DFT results

1. In6P5N (C222): GGA-PBEsol θD^el 296.6 K
2. Ti3Ir (Immm): r²SCAN density ρ 8.951 g/cm^3, mean nearest-neighbour distance 2.672 Å, unit-cell parameter a 3.074 Å, lattice constant b 4.440 Å, c-axis length 9.131 Å, ⟨d⟩ from the Ir site to its 8 NNs 2.681 Å
3. SrMgO2 (P3_121): PBEsol+D3 θD^el 411.1 K
4. Cs4RbCuO2Te (P4/mmm): HSE calculated E_gap 2.0 eV